Calculated properties

We ran r2SCAN on a Zn atom (bonded to 5 O; 3.25 Å from the defect) at an O vacancy holding two H (charge +2; as one H on metal and a hydroxyl; the missing O was bonded to 2 Ga and 2 Zn; nearest metals Ga at 1.8 Å, Ga at 1.9 Å, Zn at 2.6 Å, Zn at 3.4 Å and Zn at 3.6 Å) in low-density non-crystalline InGaZnO4 (mass density 5.24 g/cm³) (remark: such values missed their lab check; a learned potential made the glass; includes a lasting rearrangement of the glass) and found that its ⁶⁷Zn quadrupolar coupling constant C_Q is 8.8 MHz and its η (EFG) is 0.42.